Relaxed structures from a DFT study of As on In's site near the interface of HfO2 on In-terminated InAs(001)

They can include metastable forms and reference structures, such as a clean host or a free molecule. Learned potentials proposed many of the starting structures, and made any amorphous part.

A periodic cell (As41H2Hf42In47O95), relaxed in r2SCAN:
227
Lattice="12.2171 0 0 0 12.2171 0 -0.5656 0.4822 28.2393" pbc="T T T"
O 0.891 0.766 0.082
In 12.015 2.745 0.304
In 5.942 3.256 0.281
In 8.65 6.917 0.443
In 9.207 11.864 0.407
In 3.183 5.723 0.651
In 2.825 0.037 0.802
As 10.669 8.02 1.648
As 7.432 4.876 1.745
As 4.513 7.744 1.748
As 10.305 1.555 1.826
As 1.157 4.545 1.783
As 1.21 10.493 1.837
As 7.312 10.719 1.786
As 4.518 1.668 1.92
In 11.824 6.245 3.208
In 11.954 12.212 3.243
In 2.822 3.143 3.343
In 8.858 3.229 3.301
In 2.853 9.074 3.311
In 8.973 9.2 3.281
In 5.946 0.062 3.407
In 5.939 6.287 3.41
As 1.287 1.548 4.789
As 4.331 4.726 4.847
As 10.454 4.664 4.838
As 1.254 7.623 4.826
As 4.348 10.719 4.83
As 7.417 1.661 4.893
As 7.469 7.773 4.927
As 10.423 10.782 4.857
In 12.02 3.125 6.328
In 12.002 9.241 6.324
In 2.83 12.275 6.335
In 8.95 0.113 6.4
In 5.846 3.183 6.376
In 2.794 6.196 6.411
In 8.96 6.193 6.401
In 5.896 9.28 6.413
As 4.302 1.643 7.883
As 10.507 1.626 7.899
As 1.255 4.686 7.938
As 7.374 4.713 7.912
As 4.348 7.739 7.909
As 10.49 7.734 7.905
As 1.333 10.74 7.879
As 7.442 10.79 7.955
In 2.808 3.184 9.448
In 8.975 3.203 9.356
In 5.847 12.338 9.387
In 12.014 12.257 9.386
In 5.862 6.247 9.463
In 11.994 6.267 9.495
In 8.977 9.219 9.477
In 2.854 9.252 9.466
As 7.428 1.675 10.816
As 1.251 1.626 10.915
As 4.278 4.785 10.999
As 10.392 4.765 10.97
As 7.391 7.742 11.037
As 10.621 10.665 10.98
As 4.404 10.776 10.97
As 1.311 7.794 11.064
In 8.931 12.23 12.192
In 5.974 3.282 12.318
In 11.911 3.168 12.39
In 2.817 12.324 12.382
In 8.907 6.254 12.614
In 5.945 9.324 12.607
In 2.781 6.299 12.654
In -0.041 9.33 12.775
As 4.479 1.656 13.678
As 10.203 1.668 13.742
As 1.221 4.568 14.032
As 7.714 10.775 13.954
As 7.325 4.67 14.135
As 10.548 7.65 14.19
As 4.275 7.944 14.185
As 1.494 11.049 14.251
In 6.003 12.356 15.122
In 3.084 3.161 15.244
In 11.81 0.435 15.328
In 8.521 2.718 15.513
In 11.509 5.542 15.526
In 5.593 6.096 15.489
In 9.402 9.431 15.749
In 3.226 9.734 15.955
O 10.059 4.141 16.148
O 3.903 4.917 16.062
O 11.051 10.81 16.064
O 5.147 10.823 16.235
O 6.687 1.7 16.451
O 2.725 1.712 16.629
O -0.151 2.023 16.797
H 8.191 9.345 16.977
O 9.422 1.705 17.212
O 1.559 9.279 17.332
O 5.612 6.353 17.65
O 10.886 8.373 17.581
O 11.78 5.387 17.701
O 8.424 6.56 17.669
Hf 10.701 3.24 17.847
O 4.12 9.079 17.826
Hf -0.278 10.132 17.755
Hf 1.445 1.719 18.035
Hf 3.856 5.317 18.064
Hf 5.677 10.389 18.189
Hf 5.837 1.841 18.28
O 4.689 3.385 18.295
O 0.773 11.97 18.306
O 2.268 3.939 18.55
Hf 10.228 6.739 18.514
O 4.898 12.314 18.501
O 10.116 10.918 18.649
O 7.526 11.417 18.55
O 2.284 6.564 18.703
Hf 9.074 0.517 18.829
Hf 7.064 6.824 19.008
O 6.892 8.903 19.036
Hf 2.571 8.701 19.096
O 0.102 3.114 19.229
O 9.748 4.617 19.169
O 7.548 2.056 19.282
Hf 0.759 5.186 19.45
O 2.576 1.315 19.699
O 10.023 2.146 19.67
O 0.448 9.645 19.699
Hf 8.632 9.982 19.748
O 2.885 10.617 19.776
O 9.03 7.814 19.872
O 4.356 5.141 20.041
O 11.755 6.892 19.984
O 7.235 5.095 20.085
Hf 3.463 3.254 20.229
O 4.333 7.932 20.179
O 5.321 10.487 20.245
Hf 8.468 3.526 20.342
O 5.036 1.933 20.422
Hf 1.209 11.54 20.405
Hf 4.222 12.156 20.467
O 11.711 12.552 20.607
O 8.98 11.877 20.781
O 2.136 4.927 20.993
Hf 11.526 2.411 21.134
O 1.837 7.88 21.13
Hf -0.063 8.432 21.283
O 10.223 9.569 21.282
O -0.291 4.583 21.419
Hf 3.467 6.529 21.413
O 6.884 7.319 21.469
Hf 5.619 8.925 21.482
O 7.666 9.787 21.703
O 2.628 12.208 21.847
O 1.206 2.554 21.873
O 5.782 12.385 21.894
O 6.974 3.314 22.031
O 9.73 3.274 22.015
Hf 8.877 7.978 22.028
O 8.891 5.874 22.058
Hf 10.556 11.552 22.122
O 0.411 10.487 22.192
O 3.705 2.948 22.279
Hf 6.916 5.331 22.341
O 5.005 5.607 22.497
Hf 5.493 2.004 22.583
O 11.179 1.205 22.743
O 10.861 7.466 22.672
Hf 10.573 5.14 22.846
O 4.259 8.054 22.769
Hf 1.422 4.498 22.898
Hf 7.141 11.449 23.144
Hf 2.316 1.482 23.246
O 5.56 10.148 23.198
O 2.753 5.891 23.316
O 9.021 12.3 23.445
O 0.114 5.676 23.877
Hf 9.837 1.996 24.018
O 8.588 8.075 23.973
O 4.079 1.095 24.108
O 6.682 1.115 24.058
O 10.874 10.716 24.106
O 11.096 3.567 24.172
Hf 0.752 10.628 24.313
O 1.028 0.46 24.407
O 1.894 3.212 24.366
O 6.837 5.4 24.354
Hf 4.574 6.167 24.412
Hf 4.283 9.292 24.541
O 9.853 5.805 24.718
O 0.374 8.643 24.668
O 2.754 10.607 24.667
Hf 10.583 7.878 24.835
O 8.371 3.097 24.874
O 7.685 10.574 24.944
O 5.76 7.849 25.066
O 3.203 7.662 25.192
O 4.158 4.551 25.426
O 10.652 1.011 25.551
Hf 7.477 8.628 25.739
Hf 9.539 11.279 25.663
Hf 11.599 4.872 25.764
Hf 6.949 1.91 25.907
Hf 8.264 4.922 25.917
O 9.633 9.181 26.005
Hf 3.907 12.288 26.026
Hf 1.398 7.434 26.06
O 5.024 10.463 26.06
O 1.413 5.374 26.242
Hf 0.341 1.087 26.34
Hf 2.571 3.705 26.287
O 11.578 6.901 26.293
O 0.377 11.151 26.419
O 2.44 1.532 26.527
O 8.132 0.573 26.59
O 0.267 3.174 26.609
O 8.101 6.796 26.632
O 5.239 1.342 26.699
O 6.894 3.709 26.972
O 10.027 4.391 26.981
H 2.852 7.016 27.356
O 1.252 8.835 27.474
O 10.032 11.32 27.576
O 6.916 8.915 27.669
As -0.122 9.93 27.771
O 3.5 11.508 27.864
O 3.417 4.359 28.037
In 5.117 10.034 28.226

A periodic cell (As41H2Hf42In47O95), relaxed in r2SCAN:
227
Lattice="12.2171 0 0 0 12.2171 0 -0.5656 0.4822 28.2393" pbc="T T T"
O 0.861 0.86 0.043
In 5.672 9.533 0.028
In 5.858 3.455 0.204
In 2.817 5.974 0.213
In 12.024 2.786 0.306
In 8.684 6.891 0.447
In 9.287 11.869 0.537
In 2.808 0.128 0.704
As 4.355 7.722 1.575
As 1.131 4.626 1.723
As 7.403 4.923 1.733
As 10.642 8.069 1.668
As 4.501 1.774 1.807
As 7.312 10.731 1.787
As 10.313 1.627 1.862
As 1.149 10.699 1.872
In 2.813 3.245 3.248
In 11.813 6.269 3.189
In 2.775 9.106 3.206
In 5.911 0.145 3.325
In 8.799 3.265 3.307
In 5.819 6.349 3.298
In 8.94 9.214 3.311
In 11.928 0.127 3.36
As 4.298 10.767 4.727
As 1.31 1.678 4.795
As 10.409 4.715 4.818
As 4.303 4.777 4.814
As 1.227 7.673 4.798
As 7.365 1.692 4.882
As 7.37 7.788 4.874
As 10.388 10.822 4.87
In 11.994 3.202 6.33
In 11.979 9.281 6.321
In 2.816 12.319 6.295
In 8.908 0.151 6.402
In 5.806 3.233 6.36
In 2.77 6.246 6.383
In 8.893 6.238 6.368
In 5.839 9.342 6.356
As 4.28 1.674 7.87
As 10.486 1.669 7.879
As 1.241 4.745 7.935
As 7.345 4.746 7.902
As 4.327 7.787 7.884
As 10.45 7.761 7.878
As 1.322 10.787 7.857
As 7.395 10.817 7.934
In 8.956 3.24 9.348
In 2.785 3.215 9.439
In 5.837 6.29 9.45
In 11.998 12.3 9.373
In 5.824 12.372 9.385
In 11.961 6.306 9.488
In 2.835 9.289 9.451
In 8.95 9.253 9.459
As 7.421 1.699 10.808
As 1.235 1.657 10.917
As 4.266 4.811 10.992
As 10.382 4.787 10.972
As 7.383 7.766 11.03
As 10.61 10.691 10.961
As 4.388 10.8 10.966
As 1.294 7.826 11.053
In 8.93 12.258 12.189
In 5.97 3.308 12.313
In 11.897 3.193 12.411
In 2.797 12.341 12.384
In 2.76 6.32 12.648
In 8.9 6.277 12.618
In 5.936 9.343 12.603
In -0.048 9.358 12.774
As 4.48 1.666 13.664
As 10.222 1.656 13.766
As 7.714 10.793 13.946
As 1.2 4.605 14.051
As 7.342 4.669 14.136
As 10.549 7.669 14.199
As 4.277 7.947 14.179
As 1.495 11.057 14.266
In 6.002 12.369 15.121
In 3.071 3.168 15.215
In 11.818 0.425 15.383
In 8.545 2.713 15.532
In 5.598 6.091 15.476
In 11.493 5.578 15.579
In 9.406 9.458 15.748
In 3.247 9.729 15.965
O 3.929 4.892 16.056
O 11.061 10.8 16.119
O 10.064 4.147 16.181
O 5.168 10.825 16.236
O 6.712 1.702 16.452
O 2.729 1.732 16.617
O -0.141 2.036 16.817
H 8.202 9.343 16.975
O 9.445 1.693 17.241
O 1.572 9.266 17.337
O 5.641 6.329 17.638
O 8.471 6.558 17.729
O 10.916 8.352 17.656
O 11.786 5.395 17.754
O 4.168 9.057 17.819
Hf -0.26 10.101 17.813
Hf 10.711 3.252 17.882
Hf 1.47 1.743 18.039
Hf 3.884 5.288 18.057
Hf 5.707 10.374 18.188
Hf 5.876 1.823 18.289
O 4.725 3.363 18.319
O 0.794 11.973 18.283
O 4.933 12.3 18.499
O 2.302 3.902 18.584
O 2.304 6.515 18.607
Hf 10.269 6.748 18.637
O 7.559 11.417 18.578
O 10.135 10.899 18.701
Hf 9.113 0.505 18.858
Hf 7.073 6.818 19.006
O 6.933 8.895 19.031
Hf 2.588 8.689 19.084
O 0.117 3.125 19.238
O 9.754 4.618 19.219
O 7.571 2.047 19.307
Hf 0.801 5.218 19.471
O 2.595 1.282 19.7
O 10.021 2.163 19.696
O 0.502 9.655 19.755
Hf 8.652 9.963 19.783
O 2.919 10.61 19.752
O 9.023 7.822 19.945
O 4.373 5.139 20.05
O 7.231 5.103 20.122
O 11.766 6.838 20.117
Hf 3.505 3.238 20.243
O 4.414 7.889 20.19
O 5.36 10.468 20.253
O 5.061 1.908 20.444
Hf 8.472 3.521 20.374
Hf 1.236 11.573 20.363
Hf 4.258 12.134 20.463
O 11.691 12.563 20.534
O 8.99 11.877 20.834
O 1.918 7.786 20.909
O 2.185 4.908 21.041
Hf 11.546 2.4 21.127
O 10.251 9.548 21.343
O -0.238 4.498 21.448
Hf 3.5 6.539 21.426
Hf 0.095 8.481 21.493
Hf 5.636 8.922 21.517
O 6.885 7.328 21.579
O 7.685 9.786 21.733
O 2.688 12.152 21.842
O 1.246 2.471 21.863
O 5.818 12.369 21.915
O 8.891 5.893 22.044
O 6.982 3.308 22.057
O 9.74 3.276 22.051
Hf 8.909 7.99 22.095
O 0.366 10.658 22.146
Hf 10.604 11.537 22.089
O 3.721 2.927 22.3
Hf 6.908 5.33 22.34
O 4.972 5.547 22.548
Hf 5.51 1.98 22.624
O 11.213 1.167 22.724
Hf 10.603 5.234 22.805
O 10.837 7.479 22.782
O 4.26 8.044 22.792
Hf 1.43 4.375 22.876
Hf 7.182 11.437 23.135
Hf 2.345 1.383 23.248
O 1.087 8.509 23.29
O 5.602 10.133 23.25
O 2.668 5.956 23.433
O 9.119 12.231 23.556
O 0.184 5.722 23.785
Hf 9.927 2.062 23.981
O 4.112 1.053 24.12
O 6.737 1.095 24.084
O 11.331 3.515 24.082
O 8.669 8.157 24.081
O 10.888 10.438 24.178
Hf 0.877 10.441 24.271
O 1.932 3.112 24.36
O 6.823 5.363 24.371
O 1.077 12.562 24.406
Hf 4.64 6.109 24.463
O 9.741 5.422 24.616
Hf 4.328 9.235 24.585
O 2.847 10.604 24.734
Hf 10.634 8.33 24.909
O 8.436 2.983 24.969
Hf 1.349 7.166 24.956
O 7.7 10.603 24.962
O 5.822 7.802 25.062
O 3.303 7.59 25.327
O 4.217 4.457 25.403
O 10.689 0.997 25.522
O 0.385 8.956 25.525
Hf 9.523 11.344 25.608
Hf 11.537 4.834 25.717
Hf 7.465 8.647 25.803
Hf 8.257 4.887 25.902
O 11.527 6.86 25.895
Hf 7.017 1.805 25.977
O 1.427 5.353 26.01
Hf 3.909 12.206 26.031
O 5.081 10.379 26.109
Hf 2.566 3.713 26.25
O 9.547 9.335 26.227
Hf 0.395 1.152 26.271
O 2.499 1.541 26.559
O 0.31 3.227 26.615
O 8.135 6.783 26.621
O 0.435 11.331 26.607
O 8.258 0.474 26.715
O 5.329 1.152 26.696
O 6.848 3.632 26.956
O 10.053 4.394 27.032
H 1.594 7.58 27.272
O 6.906 8.869 27.727
O 10.307 11.378 27.69
O 3.344 4.641 27.931
As -0.419 10.355 27.874
O 3.469 11.475 27.871

A periodic cell (As41H2Hf42In47O95), relaxed in HSE06:
227
Lattice="12.2171 0 0 0 12.2171 0 -0.5656 0.4822 28.2393" pbc="T T T"
In 5.678 9.541 0.038
O 0.886 0.883 0.058
In 5.855 3.462 0.22
In 12.046 2.797 0.317
In 2.841 5.97 0.252
In 8.668 6.892 0.463
In 9.291 11.88 0.544
In 2.805 0.122 0.734
As 4.361 7.736 1.601
As 1.144 4.627 1.749
As 10.632 8.064 1.683
As 4.497 1.777 1.822
As 7.394 4.924 1.754
As 7.319 10.737 1.797
As 10.328 1.634 1.867
As 1.137 10.703 1.888
In 11.812 6.27 3.2
In 2.769 9.116 3.22
In 5.912 0.148 3.33
In 2.814 3.24 3.271
In 8.806 3.264 3.311
In 5.817 6.353 3.318
In 8.938 9.217 3.323
In 11.924 0.132 3.376
As 4.299 10.773 4.736
As 1.307 1.676 4.811
As 10.409 4.715 4.825
As 4.302 4.778 4.828
As 1.224 7.677 4.806
As 7.368 1.694 4.884
As 7.371 7.792 4.885
As 10.386 10.825 4.88
In 11.99 3.203 6.337
In 11.977 9.283 6.327
In 2.817 12.321 6.304
In 8.905 0.153 6.406
In 5.81 3.233 6.363
In 2.767 6.249 6.388
In 8.893 6.24 6.371
In 5.837 9.343 6.361
As 4.284 1.676 7.873
As 10.481 1.67 7.883
As 1.24 4.744 7.936
As 7.346 4.749 7.902
As 4.325 7.787 7.886
As 10.449 7.763 7.882
As 1.318 10.79 7.859
As 7.393 10.818 7.934
In 8.954 3.243 9.346
In 2.785 3.217 9.437
In 5.836 6.288 9.446
In 2.833 9.293 9.445
In 11.996 12.303 9.372
In 5.824 12.371 9.384
In 11.958 6.303 9.484
In 8.948 9.257 9.456
As 7.418 1.703 10.802
As 1.236 1.658 10.913
As 4.268 4.81 10.989
As 10.381 4.785 10.969
As 1.294 7.825 11.039
As 7.385 7.763 11.023
As 10.606 10.694 10.957
As 4.383 10.802 10.962
In 8.938 12.275 12.175
In 5.966 3.302 12.31
In 11.899 3.194 12.404
In 2.791 12.34 12.379
In 2.761 6.328 12.632
In 8.902 6.277 12.611
In 5.927 9.331 12.583
In -0.049 9.349 12.757
As 4.467 1.67 13.658
As 10.23 1.655 13.764
As 7.681 10.823 13.91
As 1.197 4.621 14.033
As 7.341 4.665 14.124
As 10.545 7.676 14.187
As 4.281 7.94 14.173
As 1.493 11.041 14.25
In 5.976 12.377 15.127
In 3.058 3.179 15.2
In 11.825 0.413 15.368
In 8.555 2.72 15.522
In 5.592 6.075 15.468
In 11.494 5.585 15.571
In 9.378 9.522 15.656
In 3.248 9.72 15.962
O 3.931 4.883 16.052
O 11.058 10.798 16.105
O 10.084 4.144 16.161
O 5.154 10.832 16.235
O 6.702 1.696 16.445
O 2.699 1.755 16.595
O -0.157 1.999 16.823
H 8.244 9.329 16.935
O 9.424 1.719 17.239
O 1.582 9.278 17.332
O 5.653 6.314 17.623
O 11.787 5.394 17.746
O 8.485 6.554 17.726
O 10.951 8.339 17.683
O 4.168 9.058 17.813
Hf -0.267 10.091 17.803
Hf 10.712 3.253 17.871
Hf 1.465 1.738 18.037
Hf 3.89 5.284 18.056
Hf 5.705 10.37 18.189
Hf 5.879 1.821 18.288
O 4.728 3.361 18.329
O 0.803 11.971 18.293
O 4.944 12.298 18.503
O 2.309 3.905 18.586
O 2.311 6.513 18.6
Hf 10.277 6.744 18.636
O 7.566 11.408 18.569
O 10.137 10.9 18.689
Hf 9.11 0.506 18.848
Hf 7.088 6.817 18.991
O 6.943 8.893 19.006
Hf 2.59 8.693 19.082
O 0.119 3.124 19.226
O 9.754 4.606 19.207
O 7.573 2.042 19.303
Hf 0.813 5.216 19.462
O 2.605 1.29 19.692
O 10.024 2.157 19.689
O 0.512 9.651 19.746
Hf 8.656 9.964 19.776
O 2.927 10.608 19.759
O 9.019 7.818 19.944
O 4.369 5.146 20.046
O 7.241 5.108 20.122
O 11.769 6.824 20.115
Hf 3.517 3.236 20.236
O 4.408 7.899 20.201
O 5.369 10.466 20.251
O 5.068 1.899 20.442
Hf 8.474 3.519 20.367
Hf 1.239 11.568 20.355
Hf 4.262 12.131 20.464
O 11.704 12.566 20.546
O 9.005 11.871 20.811
O 1.915 7.782 20.901
O 2.188 4.9 21.037
Hf 11.544 2.4 21.123
O 10.248 9.544 21.338
O -0.237 4.491 21.45
Hf 3.499 6.54 21.429
Hf 0.088 8.473 21.477
Hf 5.636 8.922 21.524
O 6.884 7.33 21.587
O 7.684 9.786 21.732
O 2.684 12.158 21.833
O 1.231 2.466 21.882
O 5.814 12.362 21.928
O 9.737 3.28 22.043
O 6.978 3.308 22.051
O 8.885 5.893 22.052
Hf 8.904 7.986 22.092
O 0.36 10.651 22.137
Hf 10.606 11.535 22.08
O 3.718 2.903 22.29
Hf 6.905 5.328 22.336
O 4.969 5.542 22.547
Hf 5.51 1.972 22.626
O 11.184 1.17 22.715
Hf 10.597 5.224 22.805
O 10.831 7.472 22.77
O 4.271 8.033 22.803
Hf 1.429 4.37 22.868
Hf 7.172 11.429 23.161
Hf 2.346 1.38 23.252
O 1.059 8.501 23.28
O 5.601 10.122 23.257
O 2.661 5.96 23.422
O 9.113 12.21 23.558
O 0.178 5.706 23.775
Hf 9.922 2.056 23.989
O 4.112 1.053 24.122
O 6.74 1.094 24.089
O 11.312 3.51 24.087
O 8.685 8.165 24.082
O 10.9 10.439 24.183
Hf 0.882 10.435 24.256
O 1.932 3.113 24.356
O 6.818 5.366 24.368
O 1.078 12.555 24.417
Hf 4.641 6.119 24.457
O 9.736 5.412 24.619
Hf 4.331 9.234 24.601
O 2.85 10.605 24.723
Hf 1.347 7.158 24.938
Hf 10.652 8.35 24.891
O 8.431 2.976 24.985
O 7.693 10.597 24.983
O 5.824 7.81 25.077
O 3.298 7.592 25.318
O 4.203 4.477 25.401
O 10.689 0.986 25.52
O 0.41 8.964 25.523
Hf 9.519 11.344 25.617
Hf 11.531 4.837 25.713
Hf 7.486 8.626 25.814
Hf 8.258 4.882 25.906
O 11.54 6.868 25.859
Hf 7.011 1.803 25.989
O 1.417 5.352 25.998
Hf 3.894 12.209 26.044
O 5.05 10.381 26.132
Hf 2.562 3.726 26.244
O 9.559 9.335 26.222
Hf 0.399 1.151 26.285
O 2.492 1.552 26.547
O 0.299 3.229 26.617
O 8.13 6.772 26.645
O 8.258 0.476 26.728
O 5.324 1.145 26.692
O 0.433 11.344 26.655
O 6.838 3.627 26.968
O 10.054 4.405 27.034
H 1.611 7.554 27.305
O 6.907 8.868 27.732
O 10.298 11.374 27.706
O 3.352 4.642 27.933
As -0.427 10.367 27.894
O 3.471 11.496 27.893

A periodic cell (As40H2Hf42In48O95), relaxed in r2SCAN:
227
Lattice="12.2171 0 0 0 12.2171 0 -0.5656 0.4822 28.2393" pbc="T T T"
O 0.866 0.839 0.039
In 5.859 3.397 0.204
In 12.036 2.773 0.312
In 2.896 5.953 0.3
In 8.642 6.842 0.424
In 9.274 11.904 0.457
In 2.767 0.068 0.708
As 10.719 7.972 1.511
As 4.444 7.723 1.58
As 1.185 4.58 1.739
As 7.421 4.867 1.734
As 4.496 1.715 1.797
As 7.341 10.758 1.759
As 10.353 1.582 1.862
As 1.245 10.518 1.862
In 11.917 6.253 3.165
In 9.04 9.258 3.196
In 5.941 0.136 3.326
In 2.863 3.2 3.265
In 8.866 3.239 3.299
In 5.88 6.321 3.304
In 2.9 9.084 3.271
In 12.003 12.237 3.275
As 1.34 1.608 4.756
As 10.466 4.721 4.787
As 4.347 4.756 4.814
As 1.292 7.651 4.804
As 7.488 7.79 4.795
As 4.382 10.755 4.77
As 10.447 10.793 4.842
As 7.409 1.681 4.871
In 12.036 3.166 6.288
In 8.945 6.229 6.347
In 12.024 9.249 6.315
In 5.945 9.307 6.34
In 2.85 12.295 6.301
In 8.947 0.125 6.375
In 5.852 3.215 6.36
In 2.813 6.21 6.396
As 4.314 1.66 7.863
As 10.519 1.651 7.854
As 1.268 4.706 7.922
As 7.388 4.743 7.886
As 10.488 7.744 7.875
As 4.386 7.771 7.86
As 1.351 10.764 7.855
As 7.453 10.8 7.935
In 8.987 3.221 9.334
In 2.814 3.193 9.439
In 5.872 6.273 9.447
In 2.881 9.269 9.438
In 12.023 12.283 9.365
In 5.855 12.351 9.375
In 11.992 6.279 9.48
In 8.992 9.232 9.468
As 7.442 1.689 10.799
As 1.258 1.638 10.913
As 4.289 4.8 10.984
As 10.399 4.774 10.965
As 1.321 7.813 11.036
As 7.402 7.76 11.032
As 10.63 10.689 10.966
As 4.412 10.791 10.964
In 8.923 12.234 12.199
In 5.979 3.286 12.312
In 11.911 3.174 12.4
In 2.819 12.331 12.391
In 2.778 6.311 12.642
In 8.905 6.259 12.619
In 5.961 9.347 12.614
In -0.028 9.347 12.766
As 4.488 1.662 13.687
As 10.217 1.657 13.754
As 1.219 4.585 14.037
As 7.742 10.766 13.974
As 7.332 4.665 14.14
As 10.568 7.649 14.188
As 4.276 7.952 14.176
As 1.499 11.052 14.267
In 6.019 12.349 15.126
In 3.083 3.175 15.245
In 11.809 0.43 15.37
In 8.539 2.707 15.53
In 5.577 6.089 15.477
In 11.509 5.549 15.559
In 9.471 9.377 15.832
In 3.229 9.72 15.982
O 3.896 4.923 16.085
O 11.072 10.81 16.124
O 10.066 4.139 16.172
O 5.161 10.809 16.235
O 6.702 1.707 16.453
O 2.735 1.745 16.648
O -0.143 2.036 16.811
H 8.165 9.366 16.959
O 9.44 1.687 17.237
O 1.553 9.27 17.358
O 5.628 6.357 17.636
O 10.877 8.387 17.609
O 11.79 5.398 17.74
O 8.485 6.566 17.688
Hf -0.251 10.144 17.827
Hf 10.707 3.245 17.874
O 4.123 9.077 17.851
Hf 1.455 1.735 18.055
Hf 3.863 5.336 18.092
Hf 5.688 10.373 18.189
Hf 5.855 1.854 18.286
O 4.717 3.411 18.328
O 0.783 11.978 18.301
O 4.931 12.316 18.487
O 2.289 3.954 18.602
Hf 10.286 6.76 18.597
O 7.546 11.413 18.592
O 2.287 6.568 18.717
O 10.122 10.905 18.705
Hf 9.092 0.513 18.864
Hf 7.091 6.819 18.972
O 6.911 8.892 19.029
Hf 2.544 8.714 19.136
O 0.11 3.117 19.234
O 9.756 4.633 19.209
O 7.559 2.063 19.295
Hf 0.769 5.218 19.496
O 2.6 1.329 19.705
O 10.01 2.17 19.689
O 0.479 9.651 19.767
Hf 8.635 9.973 19.783
O 2.893 10.646 19.754
O 9.018 7.813 19.918
O 7.2 5.097 20.074
O 4.357 5.18 20.074
O 11.786 6.885 20.059
Hf 3.499 3.266 20.247
O 4.33 7.941 20.226
O 5.329 10.474 20.245
O 5.054 1.927 20.426
Hf 8.465 3.544 20.361
Hf 1.216 11.556 20.429
Hf 4.244 12.155 20.445
O 11.689 0.354 20.545
O 8.983 11.868 20.838
Hf 11.533 2.403 21.129
O 2.161 4.952 21.074
O 1.875 7.899 21.104
O -0.269 4.526 21.428
O 10.225 9.542 21.366
Hf 3.453 6.579 21.464
O 6.83 7.313 21.544
Hf 0.01 8.51 21.534
Hf 5.606 8.941 21.519
O 7.656 9.763 21.72
O 2.687 12.186 21.839
O 1.228 2.518 21.868
O 5.83 12.371 21.876
O 6.96 3.308 22.037
O 9.725 3.265 22.037
O 8.81 5.828 22.031
Hf 8.846 7.937 22.049
Hf 10.61 11.539 22.112
O 0.367 10.635 22.165
O 3.727 2.933 22.289
Hf 6.824 5.317 22.308
Hf 5.507 1.969 22.599
O 4.888 5.547 22.572
O 10.766 7.37 22.636
O 11.199 1.179 22.725
Hf 10.546 5.199 22.798
O 4.265 8.049 22.838
Hf 1.388 4.426 22.897
Hf 7.187 11.439 23.124
Hf 2.351 1.433 23.227
O 5.578 10.165 23.231
O 2.597 6.04 23.493
O 9.097 12.253 23.527
O 0.569 8.513 23.624
O 0.129 5.717 23.809
Hf 9.887 2.041 23.981
O 8.725 8.141 24.039
O 4.11 1.073 24.113
O 6.713 1.077 24.062
O 11.294 3.507 24.091
O 10.881 10.503 24.186
O 6.782 5.398 24.337
O 1.053 0.434 24.357
O 1.935 3.165 24.358
Hf 4.631 6.173 24.477
O 9.712 5.437 24.609
Hf 4.354 9.289 24.614
Hf 0.819 10.568 24.554
Hf 10.734 8.341 24.735
O 2.827 10.613 24.731
O 8.382 3.004 24.915
O 7.711 10.569 24.945
Hf 1.343 7.158 25.09
O 5.841 7.854 25.077
O 4.189 4.53 25.423
O 3.294 7.668 25.367
O 10.649 1.024 25.532
Hf 9.513 11.337 25.646
Hf 11.494 4.844 25.711
Hf 7.555 8.616 25.784
Hf 6.961 1.842 25.934
Hf 8.233 4.881 25.88
O 11.514 6.89 25.855
O 0.338 9.063 25.934
O 1.395 5.361 26.045
Hf 3.891 12.266 26.035
O 5.085 10.467 26.103
Hf 0.369 1.184 26.248
O 9.64 9.269 26.159
Hf 2.559 3.728 26.257
O 2.481 1.585 26.539
O 0.473 11.416 26.451
O 0.283 3.265 26.64
O 8.105 6.754 26.619
O 8.176 0.524 26.656
O 5.27 1.248 26.713
O 6.829 3.658 26.942
O 10.008 4.402 27.019
H 1.616 7.517 27.335
O 10.12 11.323 27.614
O 6.955 8.893 27.701
In -0.432 10.027 27.828
O 3.474 11.485 27.861
O 3.353 4.616 27.954
In 5.151 10.047 28.236
